Crystal; Case; Theory; Atoms-in-molecules (AIM) charge of the reacting Zr atom at the transition state [e]; Atoms-in-molecules (AIM) charge of the reacting O atom at the transition state [e]; Atoms-in-molecules (AIM) charge of the reacting Si atom at the transition state [e]; Atoms-in-molecules (AIM) charge of the reacting N atom at the transition state [e]
hydroxylated ZrO₂(-111) in the monoclinic phase, with 4.5 bridging OH/nm²; reaction SiMe2(NMe2)2 → SiMe2(NMe2)* + NMe2* (SiMe2(NMe2)2 = bis(dimethylamino)dimethylsilane), surface cell area 1.33 nm²; r²SCAN+rVV10; 2.68; -1.41; 3.03; -1.27